alpha-Al₂O₃ [R3̄c], Cr at an interstitial site by r2SCAN with HSE06 band edges (remark: a lower state may be missing; the guest may have taken a host atom's site; a further charge may be stable; the carriers may be the host's own; a charge may not be stable) -> highest stable charge state 4 e
4H-SiC, Sb-on-C substitution, site 2b, first coordination shell 4 × Si, average site–Si distance 1.88 Å by HSE06 (remark: a further charge may be stable; this method missed its lab check) -> highest stable charge state 1 e, q_min (lowest stable charge state) 0.00 e
wurtzite ZnO, Ce-on-Zn substitution by HSE06 (remark: a further charge may be stable; not checked against measurements) -> highest stable charge state 2 e, q_min (lowest stable charge state) 0.00 e
α-SnO [P4/nmm], As at an interstitial site by r2SCAN+rVV10 with HSE06 band edges (remark: a lower state may be missing; this method missed its lab check) -> highest stable charge state 0.00 e, q_min (lowest stable charge state) -1 e
2H-WS₂ [P6₃/mmc], Zn at an interstitial site by r2SCAN+rVV10 with HSE06 band edges (remark: a further charge may be stable; a lower state may be missing) -> highest stable charge state 2 e, q_min (lowest stable charge state) 0.00 e
β-MoSi₂ [P6₂22], Al at an interstitial site by r2SCAN with HSE06 band edges (remark: a further charge may be stable; a charge may not be stable; a lower state may be missing; the guest may have taken a host atom's site; this method missed its lab check) -> highest stable charge state 3 e
wurtzite GaN, Mo-on-Ga substitution by HSE06 (remark: a further charge may be stable) -> highest stable charge state 3 e, q_min (lowest stable charge state) 0.00 e
3R-MoS₂, Zn-on-Mo substitution by r2SCAN+rVV10 with HSE06 band edges -> highest stable charge state 0.00 e, q_min (lowest stable charge state) -2 e
ordered Hf₀.₅Zr₀.₅O₂ [P1̄], Bi-on-Hf substitution, chemically ordered alloy by DD-RSH-CAM (remark: this method missed its lab check) -> highest stable charge state 1 e, q_min (lowest stable charge state) -1 e
zinc-blende GeSi [F-43m], Zn on Ge's site by DD-RSH-CAM (remark: a further charge may be stable) -> highest stable charge state 0.00 e, q_min (lowest stable charge state) -2 e
rhombohedral Sb2Te3 [R-3m], Ga on Sb's site by r2SCAN+rVV10 with HSE06 band edges (remark: a further charge may be stable; this method missed its lab check) -> highest stable charge state 0.00 e
rutile TiO₂ [P4₂/mnm], N at an interstitial site by DD-RSH-CAM (remark: a lower state may be missing; a further charge may be stable; this method missed its lab check) -> highest stable charge state 3 e, q_min (lowest stable charge state) -3 e
Ta3N5 [Cmcm], interstitial Ru by DD-RSH-CAM (remark: a lower state may be missing; a charge may not be stable; a further charge may be stable; this method missed its lab check) -> highest stable charge state 5 e
YAl₃N₄ [Cm], F at an interstitial site, chemically ordered alloy by HSE06 (remark: a lower state may be missing; the guest may have taken a host atom's site; a further charge may be stable; this method missed its lab check) -> highest stable charge state 2 e
cubic SrTiO3 [Pm-3m], C on O's site by DD-RSH-CAM (remark: a further charge may be stable) -> highest stable charge state 4 e, q_min (lowest stable charge state) -2 e
periclase (MgO), Nb-on-Mg substitution by HSE06 -> highest stable charge state 3 e, q_min (lowest stable charge state) 0.00 e
monoclinic As₂Te₃, I-on-Te substitution, Wyckoff position 4i, 3-fold coordinated by As, average bond length 2.82 Å by DD-RSH-CAM (remark: a lower state may be missing; this method missed its lab check) -> highest stable charge state 1 e, q_min (lowest stable charge state) -1 e
cassiterite (SnO₂), Gd-on-Sn substitution by HSE06 (remark: a lower state may be missing; the carriers may be the host's own; a charge may not be stable; a further charge may be stable; not checked against measurements) -> highest stable charge state 1 e
β-Si₃N₄, As at an interstitial site by r2SCAN with HSE06 band edges (remark: a lower state may be missing; a charge may not be stable; a further charge may be stable; the carriers may be the host's own) -> highest stable charge state 3 e
ordered Sc₀.₁₂₅Al₀.₈₇₅N [Cm], Cl-on-N substitution, alloy with ordered site occupancy, 2a crystallographic site with 4 adjacent aluminum atoms, 1.94 Å away on average by DD-RSH-CAM -> highest stable charge state 2 e, q_min (lowest stable charge state) -1 e
bixbyite In₂O₃ [Ia3̄], K at an interstitial site by r2SCAN with HSE06 band edges (remark: a lower state may be missing) -> highest stable charge state 1 e, q_min (lowest stable charge state) 0.00 e
cubic BAs [F4̄3m], C-on-As substitution by HSE06 (remark: not checked against measurements) -> highest stable charge state 0.00 e, q_min (lowest stable charge state) -1 e
ordered In₀.₁₂₅Al₀.₈₇₅N [Cm], Zn-on-Al substitution, ordered compound, not a random alloy, Wyckoff site 4b, 4 × N at d_avg = 1.90 Å by r2SCAN with HSE06 band edges (remark: a further charge may be stable; this method missed its lab check) -> highest stable charge state 0.00 e, q_min (lowest stable charge state) -1 e
ZnTe [F-43m], interstitial W by HSE06 (remark: a lower state may be missing; a charge may not be stable; this method missed its lab check) -> highest stable charge state 3 e, q_min (lowest stable charge state) -2 e
diamond cubic Si, substitutional Br dopant by r2SCAN with HSE06 band edges (remark: a charge may not be stable) -> highest stable charge state 2 e
ordered Ga₀.₁₂₅Al₀.₈₇₅N [Cm], Pt-on-Al substitution, alloy with ordered site occupancy, 2a crystallographic site with 4 adjacent nitrogen atoms, 1.90 Å away on average by HSE06 -> highest stable charge state 2 e, q_min (lowest stable charge state) -3 e
As2Se3 [C2/m], C on As's site, on the 4i site with 3 Se neighbours at a mean 2.47 Å by r2SCAN+rVV10 with HSE06 band edges (remark: this method missed its lab check) -> highest stable charge state 1 e, q_min (lowest stable charge state) -1 e
zinc-blende AlP, F-on-P substitution by HSE06 (remark: a further charge may be stable) -> highest stable charge state 2 e, q_min (lowest stable charge state) 0.00 e
normal spinel MgAl₂O₄, F-on-O substitution by r2SCAN with HSE06 band edges (remark: a charge may not be stable; a further charge may be stable; this method missed its lab check) -> highest stable charge state 1 e, q_min (lowest stable charge state) -1 e
ordered PbZr₀.₅Ti₀.₅O₃ [R3m], W-on-Pb substitution, at the 3a Wyckoff position with 9 O nearest neighbours, average distance 2.77 Å by r2SCAN with HSE06 band edges (remark: a further charge may be stable) -> highest stable charge state 4 e
zinc-blende GaAs, O-on-As substitution by r2SCAN with HSE06 band edges (remark: this method missed its lab check) -> highest stable charge state 1 e, q_min (lowest stable charge state) -1 e
ferroelectric orthorhombic ZrO₂, C-on-O substitution, site 4a, local environment Zr: 3, O: 1, mean bond length at the site 2.23 Å by r2SCAN with HSE06 band edges (remark: a further charge may be stable) -> highest stable charge state 4 e, q_min (lowest stable charge state) -2 e